First-principles data

## rutile TiO2 with 1 Bi for Ti and 1 F for O in 8 formula units, lowest arrangement found, stress-free, space group Cm, the ideal rutile cell's axes a ≤ b
r²SCAN+rVV10 results
remark: not checked against measurements
lattice constant a: 4.770 Å
lattice constant b: 4.770 Å
lattice constant c: 3.024 Å
volume per formula unit: 34.30 Å³
largest deviation of a cell angle from 90°: 4.5 degrees